Calculated properties

| crystal | space group | system | functional | result | experiment |
|---|---|---|---|---|---|
| CsMnVF6 | Imma | - | r2SCAN | theoretical density 3.94 g/cc; E_compound − E_competing phases -19 meV atom⁻¹; cohesive energy 4.71 eV/atom | - |
| γ-AgI | - | - | HSEsol | calculated band gap 2.35 eV | band gap = 2.8 eV (zincblende) |
| AuFe3Zr2 | P63/mmc, #194 | - | r2SCAN | atomic volume 15.9 A^3/atom | - |
| AlRbF4 | Cmcm, #63 | - | r²SCAN+rVV10 | K0 41 GPa | - |
| Sr2LaInS4 | P4/nmm | - | HSE06 | calculated band gap 0.00 eV | - |
| Tl2CdSnSe4 | C2/c | - | r²SCAN+rVV10 | ΔHf -0.52 eV/atom | - |
| Ba3Co3O8 | Amm2 | - | r²SCAN+U | calculated band gap 1.25 eV | - |
| PtSiS | P21, #4 | - | r²SCANh | calculated band gap 1.70 eV | - |
| Ru3LaB2 | P6/mmm, #191 | - | PBE | theoretical density 9.35 g/cc; E_compound − E_competing phases 30 meV atom⁻¹; cohesive energy 6.56 eV/atom; N(EF) 0.65 per eV per atom | - |
| RbCsO | R-3m, #166 | - | vdW-DF3-opt2 | theoretical density 4.30 g/cc; E_compound − E_competing phases 15 meV atom⁻¹ | - |
| BeI2 | I-42d, #122 | spin-unpolarized | r²SCAN+rVV10 | G-modulus 12 GPa; Young's modulus 29 GPa | - |
| TlAgTe2 | I-42d | - | r2SCAN | theoretical density 6.68 g/cc; E_compound − E_competing phases 29 meV atom⁻¹; N(EF) 0.01 per eV per atom | - |
| FeNi2Ge | Fm-3m, #225 | - | r2SCAN | atomic volume 11.6 A^3/atom | - |
| LaLiAs | P63/mmc, #194 | - | PBE | largest atom-resolved magnetic moment 0.17 μB; saturation magnetization 0.08 T; absolute spin polarisation at the Fermi level 4 %; E(lowest non-FM order) − E(FM) 11 meV per magnetic atom | - |
| CePtIn | P-62m | - | PBE | theoretical density 10.83 g/cc; E_compound − E_competing phases -50 meV atom⁻¹; cohesive energy 4.99 eV/atom; N(EF) 1.56 per eV per atom | - |
| NbMgNa3O5 | P-1, #2 | - | the RPA on the volume (on PBEsol's orbitals) | RPA atomic volume 11.33 A^3/atom | - |
| PdMgY | P-62m, #189 | - | PBE | net magnetization 0.00 Bohr magnetons per atom | - |
| As4S | Cmcm, #63 | - | r2SCAN | ΔHf -0.03 eV/atom | - |
| FePtSi | Pnma | - | r2SCAN | atomic volume 13.7 A^3/atom | - |
| NiVP | P-62m, #189 | spin-unpolarized | r2SCAN | K0 227 GPa | - |
| InCuRb2I6 | P1, #1 | - | an optimally tuned hybrid with spin-orbit coupling | calculated band gap 2.12 eV | - |
| SnPtCe | P-62m, #189 | - | r2SCAN | ΔHf -1.12 eV/atom | - |
| LiNbNi2As2 | I-42d | no spin | r2SCAN | calculated minimum vertical gap between the valence and conduction bands 0.75 eV | - |
| Ca2VWO6 | P21/c | - | r2SCAN | largest atom-resolved magnetic moment 1.80 μB; saturation magnetization 0.00 T; E(lowest non-FM order) − E(FM) -87 meV per magnetic atom | - |
| Be2MgRbF7 | R-3m, #166 | - | r2SCAN | net magnetization 0.00 Bohr magnetons per atom | - |
| zinc blende CaS | - | - | r²SCAN+rVV10 | theoretical density 1.95 g/cc; cohesive energy 4.77 eV/atom | CaS (Fm-3m): cohesive energy = 222 kcal/mol (six-coordinate structure); CaS (oldhamite, cubic, Fm-3m): density = 2.58 g/cm³ |
| InAsS4 | I-4, #82 | - | r2SCAN | ΔHf -0.31 eV/atom | - |
| Fe2SrO4 | P21/c, #14 | - | r²SCAN+U | largest atom-resolved magnetic moment 3.69 μB; saturation magnetization 0.00 T; E(lowest non-FM order) − E(FM) -272 meV per magnetic atom | - |
| CsSb2F7 | C2/c, #15 | - | PBE | ΔHf -2.47 eV/atom | - |
| WLi2KO3F3 | Immm, #71 | - | r²SCAN+rVV10 | atomic volume 12.3 A^3/atom | - |
| AuNaF6 | Fm-3m, #225 | - | r2SCAN | atomic volume 18.1 A^3/atom | - |
| Rb4TeBr2 | R-3m, #166 | - | HSE06 | calculated band gap 2.80 eV | - |